the gas-phase dissociation GeMeI⁺ → GeMe⁺ + I was studied in ωB97M-V//ωB97X-D3(BJ) (remark: not checked against measurements), where its energy of dissociation at 0 K equals 1.24 eV.
Within ωB97M-V//ωB97X-D3(BJ), the gas-phase dissociation GaH3(NMe3)⁺ → GaH2(NMe3) + H⁺ (remark: not checked against measurements) is found to have an energy of dissociation at 0 K of 8.30 eV.
Within ωB97M-V//ωB97X-D3(BJ), the gas-phase dissociation Si(vinyl)F⁺ → Si(vinyl) + F⁺ (remark: not checked against measurements) is found to have an energy of dissociation at 0 K of 15.02 eV.
the gas-phase dissociation InMe2(NH2)⁻ → InMe(NH2)⁻ + CH3 was studied in ωB97M-V//ωB97X-D3(BJ) (remark: not checked against measurements; a structure keeps a stray imaginary mode), where its energy of dissociation at 0 K equals 1.47 eV.